CoPt4Ni [P4/mmm]
functional: r2SCAN+rVV10
density of states within about 0.2 eV of the Fermi level: 0.816 states/eV per atom
spin polarisation near the Fermi level: -57.00 %
largest spin moment on one atom: 2.252 μB

Ta7Rh6(10-11) surface [R-3m], 13.3-Å-thick slab
functional: HSE06
density of states within about 0.2 eV of the Fermi level: 0.755 states/eV per atom

TiTaIr2(110) surface [P4/mmm], 10.2-Å-thick slab
functional: HSE06
density of states within about 0.2 eV of the Fermi level: 0.509 states/eV per atom

Ba3CuIn [C2/m]
functional: r2SCAN
density of states within about 0.2 eV of the Fermi level: 1.002 states/eV per atom

MoRu6Al5(001) surface [Immm], 12.7-Å-thick slab
functional: r2SCAN
density of states within about 0.2 eV of the Fermi level: 0.592 states/eV per atom

Zr2Pd4ZnAl [P-3m1]
functional: vdW-DF3-opt2
density of states within about 0.2 eV of the Fermi level: 0.639 states/eV per atom

LaRu2GeP(100) surface [I4mm], 6.2-Å-thick slab
functional: PBEsol
density of states within about 0.2 eV of the Fermi level: 0.839 states/eV per atom

Zr2Si (dizirconium silicide) [I4/mmm], (100) surface, 3.9-Å-thick slab
functional: HSE06
density of states within about 0.2 eV of the Fermi level: 0.915 states/eV per atom

Y3Ni2Si2(100) surface [Immm], 10.0-Å-thick slab
functional: vdW-DF3-opt2
density of states within about 0.2 eV of the Fermi level: 0.873 states/eV per atom

Zr6NbRh5(001) surface [Immm], 6.9-Å-thick slab
functional: HISS
density of states within about 0.2 eV of the Fermi level: 0.618 states/eV per atom

BaRhIrSn2 [I-4m2]
functional: r2SCAN+SOC
density of states within about 0.2 eV of the Fermi level: 0.363 states/eV per atom

Ni4Au2Si7 [C2/m], (001) surface, 22.4 Å film
functional: PBEsol
density of states within about 0.2 eV of the Fermi level: 0.318 states/eV per atom